Simulation summary

crystal; space group; case; functional; remark; step-edge dipole p_step per unit cell along the step (positive if the work function drops) [D]
TiN; Fm-3m; A step (close-packed, with a square microfacet) on the Ti-ended (111) surface, unreconstructed, one layer high, from the vicinal (223) surface with terraces 12.0 Å wide, second lowest-energy edge termination in PBEsol at midway chemical potentials, whose least coordinated atom is Ti with 3 neighbours, with 0.33 more N atoms per period than the crystal and its terraces would have; RPBE on rescaled PBEsol geometries; such dipoles came out smaller than the few measured ones; 0.462